Q: What does PET-MAD-S 1.6 (machine-learned potential) give for orthorhombic SiGe (#38) (+3% shear deformation between [100] and [001])?
A: The energy difference ΔE with respect to the unstrained lattice is 3.949 meV per atom and the shear stress is 1.875 GPa.

Q: What does PET-OMat-S (machine-learned potential) give for monoclinic Sn₂InCu₆Rh₃ (#12) (+3% shear deformation between [010] and [100])?
A: The energy difference ΔE with respect to the unstrained lattice is 2.213 meV per atom and the shear stress is 1.623 GPa.

Task: estimate the r²SCAN+D3(BJ) result for monoclinic zirconium trisulfide (#11) (+1% uniaxial deformation along [100]).
Answer: energy difference ΔE with respect to the unstrained lattice 0.661 meV per atom and uniaxial stress σ (positive in tension) 1.006 GPa

Task: estimate the MACE-MPA-0 (machine-learned potential) result for Cu2CdSnSSe3 (Cm) (+3% uniaxial strain along [010], other dimensions held).
Answer: energy difference ΔE with respect to the unstrained lattice 5.586 meV per atom and uniaxial stress σ (positive in tension) 2.381 GPa

Task: estimate the PET-OMAD-S (machine-learned potential) result for BeGaAlSe4 (I-4) (+1.6% biaxial strain in the (001) plane, other dimensions held).
Answer: energy difference ΔE with respect to the unstrained lattice 3.562 meV per atom and average in-plane stress (σxx + σyy)/2 (tensile > 0) 1.572 GPa

Task: estimate the EAM (force field) result for B2 CoAl (Pm-3m) (+3% biaxial strain in the (111) plane).
Answer: energy difference ΔE with respect to the unstrained lattice 15.69 meV per atom and average in-plane stress (σxx + σyy)/2 (tensile > 0) 5.829 GPa

Q: What does PET-MAD-S 1.6 (machine-learned potential) give for ε-titanium monoxide (biaxially strained by -2.4% in the (101̄0) plane)?
A: The energy difference ΔE with respect to the unstrained lattice is 18.00 meV per atom and the average in-plane stress (σxx + σyy)/2 (tensile > 0) is -11.96 GPa.

Q: What does SevenNet-0 (machine-learned potential) give for tetragonal AlInNi₂Pt₂Ti₂ (#115) (+1% strain along [001], no Poisson relaxation)?
A: The energy difference ΔE with respect to the unstrained lattice is 0.849 meV per atom and the uniaxial stress σ (positive in tension) is 1.801 GPa.

Q: What does GFN1-xTB (tight binding) give for tetragonal germanium (#96) (biaxially strained by +3% in the (001) plane)?
A: The energy difference ΔE with respect to the unstrained lattice is 16.63 meV per atom and the average in-plane stress (σxx + σyy)/2 (tensile > 0) is 3.762 GPa.

Task: estimate the EAM (force field) result for B11 CuTi (+4.5% shear deformation between [100] and [001]).
Answer: energy difference ΔE with respect to the unstrained lattice 6.868 meV per atom and shear stress 3.311 GPa

Task: estimate the PET-MAD-S 1.6 (machine-learned potential) result for orthorhombic copper thiophosphate (#31) (biaxially strained by +1.6% in the (001) plane, cell otherwise fixed).
Answer: energy difference ΔE with respect to the unstrained lattice 4.903 meV per atom and average in-plane stress (σxx + σyy)/2 (tensile > 0) 2.789 GPa

Task: estimate the GGA-PBEsol result for orthorhombic TiSi₃C₄ (#38) (biaxially strained by +1% in the (001) plane).
Answer: energy difference ΔE with respect to the unstrained lattice 2.184 meV per atom and average in-plane stress (σxx + σyy)/2 (tensile > 0) 3.202 GPa